r²SCAN+rVV10 gives an N atom (bonded to 2 C and Hf, and to Hf of the surface) of intact adsorbed Hf(NEtMe)4 on fluorinated monoclinic HfO2(-111), with 18.3 F per nm² (coverage 0.76 per nm²) (remark: the surface is metastable, as it has a lower form; a bond of the surface opens) a d(N–C) of 1.48 angstrom, a d(N–Hf) of 2.38 angstrom, an adsorbate–surface N–Hf bond length of 2.13 angstrom and a vertical position with respect to the top non-H surface atom prior to adsorption of 2.0 angstrom.